a Hf2ZrC2N(11-20) slab (P3m1) (6.5 Å film) was studied in r²SCAN+SOC, where its electron work function equals 3.13 eV. SiS (Imma) was studied in GW (G₀W₀@r²SCAN), where its computed band gap equals 1.32 eV. Within DFT-PBEsol, Pd_Pt in TiCoPtAl (R3m) (1 in 8) is found to have a lattice parameter along the a axis of 4.255 Å, a unit-cell parameter c of 10.41 Å, a mean dopant-site bond length (CN = 8) of 2.596 Å and a relative variation of the volume per atom of -0.112 %. Sb2Ga2STeSe4 (Cm) was studied in rev-vdW-DF2 (remark: doubtful: the cell and its end members may not have kept one structure), where its mixing enthalpy with respect to Cm Sb2Ga2SSe5 and Cm Sb2Ga2STe5 equals 6.608 meV atom⁻¹.